DFT results

At the DFT-r2SCAN level, an extra Na atom in amorphous Y2Si2O7 (charge +1, Fermi level at mid-gap, mean over cells' lowest sites) (remark: not checked against measurements; a learned potential made the glass; the glass settled further in some cells) shows an E_sol vs. bulk Na of -2.00 eV and a dissolution energy with respect to a free Na atom of -3.08 eV.

At the r2SCAN+rVV10 on rescaled r2SCAN geometries level, an interstitial Cl atom (Cl_i) in rhodium aluminide (Pm-3m, cubic) (lowest-energy site, Cl coordinated by 2 Al and 4 Rh, Cl from HCl with H2 as by-product) (remark: not checked against measurements; the small cell strains the interstitial, raising its energy) shows a solution energy without ZPE correction of 8.12 eV and a solution energy including r2SCAN zero-point energy of 8.14 eV.